| crystal | functional | remark | thermochemical threshold energy at 0 K [eV] |
|---|---|---|---|
| gas-phase dissociative electron attachment e⁻ + Si2Me6 → SiMe3⁻ + SiMe3 | CCSD(T)//ωB97X-D3(BJ) | not checked against measurements | 2.53 |